Task: estimate the r2SCAN ΔSCF result for an O atom (of a hydroxyl; neighbours In at 2.12 Å (which has 5 O), Zn at 2.19 Å (5 O), In at 2.32 Å (5 O); H at 0.967 Å; 0.97 Å from the defect) at interstitial H (charge -1; as a hydroxyl; nearest metals Zn at 2.4 Å, In at 2.7 Å, Zn at 2.8 Å, In at 2.9 Å and In at 2.9 Å) in low-density non-crystalline InGaZnO4 (mass density 5.24 g/cm³) (remark: a learned potential made the glass; it may ionize in a larger cell; metals trap two of the electrons, and in HSE06 such forms are almost never as stable as charge +1; without the cell's charged background, about 0.2 eV higher per unit of positive charge).
Answer: core-level O 1s binding-energy shift (relative to its element's mean in the defect-free film) 1.36 eV